First-principles data

| formula | case | theory | remark | shortest bond from adsorbate S to surface Ti [Å] | largest change in S-C bond length on adsorption [Å] |
|---|---|---|---|---|---|
| HexSH adsorbed on TiN(111), with a full layer of O in the places of the next N | adsorbed without dissociation, 0.68/nm² | r2SCAN+rVV10 | an idealized termination | 2.67 | 0.014 |